Calculated properties

wurtzite aluminium nitride (P6₃mc), Sb_N, defect charge +1, electron spin 1/2, point symmetry close to C_3v by PBEsol on HSE06 geometries -> net spin on all the Al atoms 0.20 electrons, net spin on all the N atoms 0.41 electrons, net spin on all the Sb atoms 0.40 electrons
alpha-Al2O3 (R-3c), Ca on Al's site next to Zr on Al's site, charge +1, spin 1/2, about C1 symmetry by DD-PBE0 on HSE06 geometries -> net spin on all the Al atoms -0.02 electrons, net spin on all the Ca atoms 0.01 electrons, net spin on all the O atoms 1.00 electrons, net spin on all the Zr atoms 0.00 electrons